Crystal; Symmetry; System; Theory; Remark; Result
Ba2Ir2AlIn7; P2/m; -; r²SCAN; -; formation enthalpy -0.53 eV/atom
BiPt9Sn2; P4/mmm; neutral carbon in an interstitial position, 24-atom simulation cell; optB88-vdW; -; average DOS within approximately ±0.4 eV of the Fermi level 0.515 states/eV per atom
Ba3S7Ti2; I4/mmm; neutral barium monovacancy (12-fold site), supercell size: 24 atoms, reference: pure elements; vdW-DF3-opt2; doubtful: it includes the strain energy of another functional's geometry; formation energy 7.06 eV
ordered Hg0.875Zn0.125Te; Amm2; neutral mercury monovacancy (site 4 of 4), supercell size: 32 atoms, reference: pure elements; GGA-PBEsol; -; formation energy 1.37 eV
Ba2HN; R3m; neutral interstitial hydrogen, supercell size: 28 atoms, reference: pure elements; mBEEF; doubtful: it includes the strain energy of another functional's geometry; formation energy 0.43 eV
MgPdRhZn; F-43m; -; r²SCAN; -; formation enthalpy -0.60 eV/atom
PdSi2Ti2; P4/mbm; -; r²SCAN; -; bulk modulus B0 167 GPa
ordered ZnP0.5Sb0.75As0.75; P1; -; GGA-PBEsol; -; "average DOS within approximately ±0.4 eV of the Fermi level 0.161 states/eV per atom; Zn2PSb3–Zn2PAs3 mixing energy (Cmc21 endmembers as reference) -4.411 meV per atom"